Simulation summary

* TiNb3Al2C2 [P3m1]: DFT-r2SCAN (remark: metallic, and in good metals electrons carry most of the heat) κ_e at room temperature (Wiedemann–Franz, PBEsol) 30 W m-1 K-1, B/G 1.45, longitudinal speed of sound 7.61 km/s, speed of sound (transverse waves) 4.56 km/s, average speed of sound 5.04 km/s, Debye temperature 618 K, minimum lattice thermal conductivity 1.6 W m-1 K-1
* tetragonal Ti5SiSb2 [I4/mcm]: DFT-r2SCAN CIE L* 72, CIE a* 2, colour coordinate b* -2, C*_ab 3
* hexagonal CaIn2As2 [P6_3/mmc]: r2SCAN+rVV10 energy above the ground-state hull 0.0 meV per atom, crystal binding energy relative to isolated atoms 3.50 eV/atom, crystal density 5.27 g/cm³
* tetragonal LaPtInGa2 [P4/nmm]: DFT-r2SCAN PDOS(E_F) of gallium 4p orbitals per eV per atom of Ga 0.28